| Formula | Space group | Case | Method | Remark | Surface energy σ [J/m²] |
|---|---|---|---|---|---|
| tetragonal Mo1 Ni2 Pt1 (100) surface | I-4m2 | 7.3 Å film | EAM (force field) | - | 2.14 |
| MnAu2Ag | I-4m2 | (100) surface, 6.0 Å film | HSEsol | doubtful: it includes the strain energy of another functional's geometry | 1.30 |
| Zr2Sn | P4/nmm | (100) surface, 6.1 Å film | HSE06 | doubtful: it includes the strain energy of another functional's geometry | 1.82 |
| monoclinic Al1 O3 V1 (100) surface | P21/m | 9.8 Å film | HSE06 | not the ground state | 1.53 |
| BaCaO2 | Pnma | (010) surface, 9.2 Å film | HSE06 | - | 0.92 |
| rhombohedral Ga1 Hf2 N1 (11-20) surface | R3m | 9.5 Å film | HSE06 | doubtful: it includes the strain energy of another functional's geometry | 2.03 |
| YIr2B2 | Fddd | (010) surface, 4.6 Å film | r2SCAN+SOC | doubtful: it includes the strain energy of another functional's geometry | 1.98 |
| tetragonal Ag4 Au4 Pt1 (110) surface | I4/mmm | 12.1 Å film | r²SCAN | - | 1.00 |
| orthorhombic Co1 Ta1 (010) surface | Cmcm | 8.3 Å film | r2SCAN+rVV10 | - | 3.28 |
| tetragonal Pd1 S1 (101) surface | P42/mmc | 9.1 Å film | r2SCAN+rVV10 | - | 0.93 |
| tetragonal Co1 Cu1 Ni1 (100) surface | P4/nmm | 3.7 Å film | HSE06 | doubtful: it includes the strain energy of another functional's geometry | 1.70 |
| Ca2LaIr | Pnma | (100) surface, 11.3 Å film | HSE12s | doubtful: it includes the strain energy of another functional's geometry | 0.82 |
| monoclinic Cu1 O4 W1 (001) surface | P21/c | 7.9 Å film | N12 | not the ground state; doubtful: it includes the strain energy of another functional's geometry | 0.61 |
| tetragonal Rh1 Zn4 Zr5 (110) surface | P4/mmm | 4.7 Å film | PBEsol | - | 1.87 |
| monoclinic Ba2 O6 Sr1 Ta1 (010) surface | C2/m | 6.0 Å film | HISS | doubtful: it includes the strain energy of another functional's geometry | 0.86 |
| monoclinic Bi1 S1 Te1 (001) surface | C2/m | 5.6 Å film | PBEsol | doubtful: the k-mesh, or the interpolation on it, may be too coarse | 0.22 |